Computed values

formula & symmetry & theory & result & expt. \\
\hline
Ce$_{2}$Si$_{3}$B & P6/mmm & DFT (PBE) & density ρ 5.79 g/cm^3; E$_{hull}$ (compound itself excluded from the hull) 33 meV per atom; E$_{coh}$ 5.40 eV per atom; DOS(E$_{F}$) 0.94 per eV per atom & - \\
BaMoO2F & P4/mmm & DFT (PBE) & density ρ 6.51 g/cm^3; E$_{hull}$ (compound itself excluded from the hull) 472 meV per atom; E$_{coh}$ 5.37 eV per atom; DOS(E$_{F}$) 0.13 per eV per atom & - \\
SrZnSiO$_{4}$ & Cc & DFT (PBE) & density ρ 4.16 g/cm^3; E$_{hull}$ (compound itself excluded from the hull) 30 meV per atom; E$_{coh}$ 5.37 eV per atom & - \\
Ni2Fe3F12 & P2 & r²SCAN+U & density ρ 4.29 g/cm^3; E$_{hull}$ (compound itself excluded from the hull) 65 meV per atom & - \\
LiTiF$_{3}$ & Pm$\bar{3}$m & DFT (r2SCAN) & density ρ 3.88 g/cm^3; E$_{coh}$ 4.57 eV per atom & - \\
Tl$_{2}$PbSiTe$_{4}$ & I$\bar{4}$2m & r²SCAN+rVV10 & density ρ 7.24 g/cm^3; E$_{hull}$ (compound itself excluded from the hull) 23 meV per atom; E$_{coh}$ 3.13 eV per atom & - \\
Ag$_{3}$Ni$_{2}$F$_{7}$ & Cm & r²SCAN+U & density ρ 6.27 g/cm^3; E$_{hull}$ (compound itself excluded from the hull) 12 meV per atom & - \\
RuSe2 & Pa-3 & DFT (PBE) & density ρ 7.97 g/cm^3; E$_{hull}$ (compound itself excluded from the hull) -262 meV per atom; E$_{coh}$ 4.42 eV per atom & density = 8.25 g/cm³ (pyrite), cohesive energy = 4.59 eV per atom (heats of formation) \\
UIr$_{2}$Ge$_{2}$ & P4/nmm & DFT (r2SCAN) & density ρ 14.21 g/cm^3; E$_{hull}$ (compound itself excluded from the hull) -16 meV per atom; E$_{coh}$ 6.14 eV per atom; DOS(E$_{F}$) 0.65 per eV per atom & - \\
manganese monoxide & Pmn2$_{1}$ & DFT (r2SCAN) & density ρ 4.39 g/cm^3; E$_{hull}$ (compound itself excluded from the hull) 53 meV per atom; E$_{coh}$ 4.88 eV per atom & MnO (Fm-3m): density = 5.4 g/cm³ (298 K), cohesive energy = 915.1 kJ/mol (298.15 K, atomisation enthalpy at 298 K) \\
WO$_{2}$Cl & C2/m & DFT (r2SCAN) & density ρ 5.76 g/cm^3; E$_{hull}$ (compound itself excluded from the hull) 121 meV per atom; E$_{coh}$ 5.53 eV per atom & - \\
MnVF$_{7}$ & C2/m & r²SCAN+U & density ρ 3.12 g/cm^3; E$_{hull}$ (compound itself excluded from the hull) 19 meV per atom & - \\